Calculated properties

Task: estimate the r²SCAN+rVV10 result for the reaction OH(surface) + 1/2 F2(g) → F(surface) + 1/2 O2(g) + 1/2 H2(g) on hydroxylated wurtzite ZnO(0001), with 5.6 bridging OH per nm², after replacing 0.9 OH per nm² by F (1.08 nm² cell) (remark: not checked against measurements; the polar slab has an unscreened field).
Answer: ΔE$_{r}$ averaged over coverage from 0 to this value -0.78 eV

Q: What does RPBE//r²SCAN+rVV10 give for the reaction HBr(g) → HBr(surface, split or whole) on HBr/anatase-TiO$_{2}$(101) (coverage 5.2 nm⁻², clean starting surface) (1.16 nm² slab cell) (remark: not checked against measurements)?
A: The ΔE$_{r}$ averaged over coverage from 0 to this value is -0.49 eV and the mean ΔE$_{rxn}$ from 3.4 nm⁻² up to this coverage is -0.51 eV.

Q: What does r²SCAN+rVV10 give for the reaction HF(g) → HF(surface, split or whole) on otherwise bare amorphous InGaZnO$_{4}$ slab carrying 1.7 adsorbed HF per nm² (1.16 nm² slab cell) (remark: not checked against measurements; a rebuilt layer, which a real surface needn't reach; one patch of a glass that a learned potential made)?
A: The ΔE$_{r}$ averaged over coverage from 0 to this value is -1.96 eV and the mean ΔE$_{rxn}$ from 0.9 nm⁻² up to this coverage is -1.88 eV.

Task: estimate the r²SCAN+rVV10 result for the reaction H(g) → H(surface) on H-adsorbed bixbyite-phase In$_{2}$O$_{3}$(111) (surface density 10.1 H nm⁻², no preadsorbed species) (1.78 nm² slab cell) (remark: not checked against measurements; a rebuilt layer, which a real surface needn't reach; electrons probably enter the slab's conduction band, so it's sensitive to the cell and method).
Answer: ΔE$_{r}$ averaged over coverage from 0 to this value -2.57 eV